[r²SCAN] cubic In2O3, neutral In vacancy (site 2 of 2), 40-atom cell: net spin magnetization integrated over the cell = 3 μB, largest on-site spin moment = 0.309 μB
[r²SCAN] CdAl4O7 (space group C2/c), Hg substituting for Al (site 2 of 2), 12.5% Hg: net spin magnetization integrated over the cell = 1 μB, largest on-site spin moment = 0.187 μB
[GGA-PBE] zeta-Nb2O5, substitutional P on the O site (next to 1 Nb), 1 in 20 (remark: doubtful): net spin magnetization integrated over the cell = 0.500 μB, largest on-site spin moment = 0.082 μB
[GGA-PBEsol] AlS, substitutional Ge on the Al site in a sheet, 1 in 18 (remark: doubtful): net spin magnetization integrated over the cell = 0.499 μB, largest on-site spin moment = 0.007 μB
[r²SCAN] Heusler Co2FeSi, substitutional Ru on the Fe site, 1 in 8: net spin magnetization integrated over the cell = 46.45 μB, largest on-site spin moment = 3.101 μB
[PBE+D3(BJ)] Cs2SnBr3I3 (space group Fmm2), S substituting for I (site 2 of 2), 16.7% S: net spin magnetization integrated over the cell = 1 μB, largest on-site spin moment = 0.590 μB
[r²SCAN] beta-cristobalite SiO2 (space group I-42d), substitutional H on the O site, 1 in 16: net spin magnetization integrated over the cell = 1 μB, largest on-site spin moment = 0.203 μB
[LAK] InGa3Se3S (space group P3m1), substitutional Cd on the Ga site (site 1 of 3), 16.7% Cd (remark: doubtful): net spin magnetization integrated over the cell = 0.153 μB, largest on-site spin moment = 0.089 μB